{"compound": "Ti3SiC2", "space_group": "P63/mmc, #194", "system": "Hf_Si center", "method": "DFT-r2SCAN", "QTAIM atomic charge q(Hf) [e]": 0.36, "local magnetic moment on Hf [μ_B]": 0.18, "relaxation volume ΔV_rel [Å3]": 7.5, "shortest Hf-Ti interatomic distance [Å]": 2.77, "shortest Hf-Si interatomic distance [Å]": 2.95}
{"compound": "reactant complex of the gas-phase insertion Pt(CH3)2(cod) + SiHCl → Pt(SiHClCH3)(CH3)(cod)", "system": "singlet; cod: 1,5-cyclooctadiene", "method": "ωB97X-D3(BJ)", "distance between the Pt and C atoms whose bond is broken in the reaction [Å]": 2.07, "Mayer bond order for the platinum–carbon bond that undergoes cleavage in the reaction": 0.94, "d(Pt–Si) for the bond formed by the reaction [Å]": 2.45, "Mayer bond order of the new Pt–Si bond made by the reaction": 0.73, "d(Si–C) for the bond formed by the reaction [Å]": 2.87, "Mayer bond order of the new Si–C bond made by the reaction": 0.13}